Simulation summary

| Formula | Symmetry | Case | Theory | Remark | Result |
|---|---|---|---|---|---|
| CdHg5Se3Te3 | P3m1, trigonal | - | PBEsol | without LO-TO splitting | top zone-centre optical mode 168 cm-1 |
| SnZr3STe7 | P3m1, trigonal | -2.4% isotropic strain within the (0001) plane | HSE06 | - | calculated bandgap 0.00 eV |